DFT results

r2SCAN run on Zn2SnO4 in R-3 finished: density = 5.75 g/cm³, energy above competing phases = 125 meV/atom, cohesive energy = 4.12 eV/atom; vs measured: Zn2SnO4 (spinel, Fd-3m): density = 6.393 g/cm³ (X-ray density)
rev-vdW-DF2 run on Y2CSe in R-3m finished: magnetic moment = 0.00 μB per atom
HSE06 run on ZnIn2SnO6 in R3 finished: magnetic moment = 0.00 μB per atom
r²SCAN+rVV10 run on HoGaO3 in Pnma, (121) surface (remark: 4f levels left out) finished: ionization energy = 6.67 eV
r2SCAN run on TiTa2C in Cmmm finished: density = 11.60 g/cm³, energy above competing phases = 160 meV/atom, cohesive energy = 7.45 eV/atom, states at Fermi level = 0.59 per eV per atom
r2SCAN run on Ca2Pt2Ge in C2/c, (110) surface finished: surface energy = 1.00 J/m²
r²SCAN+rVV10 run on Ga2Si4O11 in P1 finished: lattice thermal conductivity in its best direction at 300 K by the Boltzmann equation in r2SCAN = 10.00 W/(m K)
r2SCAN run on Y3Ni6Al2 in Im-3m finished: shear modulus = 56 GPa, Young's modulus = 144 GPa
Boltzmann equation in r²SCAN+U run on NiTeO3 in Pnma finished: mean width of the phonons, as a share of their frequency, in r2SCAN+U at 300 K = 2.5 %
HSE06 run on Y4C2F in R3m finished: density = 4.67 g/cm³
r2SCAN run on ThGe2 in Cmcm, (001) surface finished: work function = 3.71 eV
r2SCAN run on GeSi2O6 in C2 finished: density = 3.21 g/cm³, energy above competing phases = 29 meV/atom, cohesive energy = 5.95 eV/atom
r²SCAN+U run on Zn2GeO4 in Imma finished: shear modulus = 75 GPa, Young's modulus = 198 GPa
r²SCAN, Reuss's bound at 300 K run on L12 Ni3Ge finished: Reuss bulk modulus at 300 K by r2SCAN = 203.2 GPa
Boltzmann equation in r²SCAN, with Zn's mass set to 54.9 run on ZrCuSiAs-type LaZnAsO, temperature: 300, mass of: Zn, mass: 54.9 finished: share of the lattice thermal conductivity that is tunnelling between modes at 300 K by the Boltzmann equation in r2SCAN, with one element's mass changed = 2.27 %, share of the heat-carrying phonons' scattering that is by four-phonon collisions at 300 K by the Boltzmann equation in r2SCAN, with one element's mass changed = 7.1 %, free path beyond which half of the heat is carried at 300 K by the Boltzmann equation in r2SCAN, with one element's mass changed = 21.0 nm, lattice thermal conductivity along a at 300 K by the Boltzmann equation in r2SCAN, with one element's mass changed = 8.28 W/(m K), lattice thermal conductivity along b at 300 K by the Boltzmann equation in r2SCAN, with one element's mass changed = 8.28 W/(m K), lattice thermal conductivity along c at 300 K by the Boltzmann equation in r2SCAN, with one element's mass changed = 3.38 W/(m K)
r²SCAN+U run on Mg2VO3 in P-3m1 finished: free path beyond which half of the heat is carried at 300 K by the Boltzmann equation in r2SCAN+U = 27.3 nm, share of the heat-carrying phonons' scattering that is by four-phonon collisions in r2SCAN+U at 300 K = 7.01 %